First-principles data

Task: estimate the GGA-PBEsol result for a neutral Na vacancy (site 1 of 2) in Na3LaCl6 (R-3) (30-atom cell).
Answer: total magnetic moment per cell 1 μ_B and maximum spin magnetic moment on a single atom 0.145 μ_B

Q: What does LDA give for Bi at the Pb position in PbClBr (Pnma) (1/8 substitution)?
A: The total magnetic moment per cell is 0.999 μ_B and the maximum spin magnetic moment on a single atom is 0.503 μ_B.

Task: estimate the rVV10 result for a neutral missing Al atom (site 1 of 2) in Al₄ZrTiO₁₀ (Amm2) (cell size N_atoms = 48).
Answer: total magnetic moment per cell 3.001 μ_B and maximum spin magnetic moment on a single atom 0.606 μ_B

Q: What does r²SCAN give for Ta at the Al position in ScAlO₃ perovskite (12.5% Ta doping)?
A: The total magnetic moment per cell is 2 μ_B and the maximum spin magnetic moment on a single atom is 0.649 μ_B.

Q: What does r²SCAN+D3(BJ) give for Pb at the Ga position (site 3 of 3) in InGa₃Al₄Se₈ (P3m1) (1/9 substitution) (remark: doubtful)?
A: The total magnetic moment per cell is 0.262 μ_B and the maximum spin magnetic moment on a single atom is 0.035 μ_B.

Q: What does r²SCAN give for a neutral Cs vacancy in Cs2AuAs (Cmcm) (32-atom cell) (remark: doubtful: the moment doesn't fit the electron count, so bands are partly filled on this k-mesh)?
A: The total magnetic moment per cell is 0.750 μ_B and the maximum spin magnetic moment on a single atom is 0.080 μ_B.

Q: What does LDA give for a neutral Sr vacancy in SrPO3F (P21/c) (24-atom cell)?
A: The total magnetic moment per cell is 0.000 μ_B and the maximum spin magnetic moment on a single atom is 0.001 μ_B.

Q: What does sX-LDA give for Pd at the Ni position in gamma′-Fe₃NiN (1/8 substitution) (remark: doubtful: the cells may be in different spin or electronic states, so their differences needn't come from the stated change)?
A: The total magnetic moment per cell is 91.57 μ_B and the maximum spin magnetic moment on a single atom is 3.722 μ_B.

Q: What does r²SCAN give for Co at the Fe position (site 2 of 2) in HFeO₂ (P1) (1/16 substitution)?
A: The total magnetic moment per cell is 1 μ_B and the maximum spin magnetic moment on a single atom is 3.949 μ_B.

Q: What does GGA-PBEsol give for Se at the Ga position in spinel ZnGa₂O₄ (Fd3̄m) (1/8 substitution)?
A: The total magnetic moment per cell is 1 μ_B and the maximum spin magnetic moment on a single atom is 0.336 μ_B.

Task: estimate the r²SCAN result for Hf at the Sc position in wolframite-type ScTaO₄ (1/4 substitution).
Answer: total magnetic moment per cell 0.956 μ_B and maximum spin magnetic moment on a single atom 0.108 μ_B

Q: What does r²SCAN+rVV10 give for Pb substituting for In in InO (I4/mmm) (10% Pb) (remark: doubtful: the moment doesn't fit the electron count, so bands are partly filled on this k-mesh)?
A: The total magnetic moment per cell is 0.704 μ_B and the maximum spin magnetic moment on a single atom is 0.087 μ_B.

Task: estimate the vdW-DF result for Tl at the Sn position in a sheet of SnPS₃ (16.7% Tl doping) (remark: doubtful).
Answer: total magnetic moment per cell 0.484 μ_B and maximum spin magnetic moment on a single atom 0.046 μ_B

Task: estimate the TASK result for As at the S position (next to 2 Hg and 2 Zn) in Cd₂Hg₂ZnS₅ (I4̄m2) (20% As doping) (remark: doubtful).
Answer: total magnetic moment per cell 0.333 μ_B and maximum spin magnetic moment on a single atom 0.144 μ_B

Task: estimate the HLE17 result for Bi substituting for Se (next to 3 Mg and 1 Zn) in MgCd2ZnSe4 (P3m1) (1 in 16) (remark: doubtful).
Answer: total magnetic moment per cell 1.013 μ_B

Task: estimate the GGA-PBEsol result for Ga substituting for Fe (15-fold site) in Fe5Si3 (P63/mcm) (1 in 20) (remark: doubtful).
Answer: total magnetic moment per cell 25.01 μ_B